Compound & Symmetry & Case & Theory & Remark & Number density of defects degrading the 300 K lattice thermal conductivity by 10% [cm⁻³] & Number density of defects degrading the 300 K lattice thermal conductivity by 50% [cm⁻³] \\
\hline
4H-silicon carbide & P6$_3$mc & tantalum substituting for carbon (Ta$_{\mathrm{C}}$), 4H crystal, defect of charge +3, Ta shifted off the k-type C site as in a vacancy-interstitial complex, carrier-phonon scattering omitted, orientation-averaged & HSE06 (partly with r²SCAN force constants) + T-matrix and Boltzmann transport & the same calculation in r2SCAN missed its lab check on dopants that give free carriers; the defect's scattering is probably a little low; from a small supercell, whose images affect the defect strongly & 6e+17 & 1.3e+19 \\
indium gallium zinc oxide (ZnInGaO$_4$) & R3m & silicon in an interstitial position (Si$_{\mathrm{i}}$), modeled as ordered, net charge +4 per defect, ignoring phonon scattering by free carriers, mean over all directions & r²SCAN + T-matrix and Boltzmann transport & this method missed its lab check on dopants that give free carriers; the defect's scattering is probably a little low; the real, disordered material conducts heat much less well; rough, as an atom is too loosely held to be harmonic; its structure depends on the supercell's size & 3.5e+18 & 6.1e+19 \\
aluminum nitride (AlN) & - & titanium in an interstitial position (Ti$_{\mathrm{i}}$), q = +2, S = 2/2, without phonon–carrier scattering, orientational average & PBEsol (partly with r²SCAN force constants) + T-matrix and Boltzmann transport & the same calculation in r2SCAN missed its lab check on dopants that give free carriers; the defect's scattering is probably a little low; leaves out scattering by the defect's spin or reorientation & 4.9e+18 & 6.6e+19 \\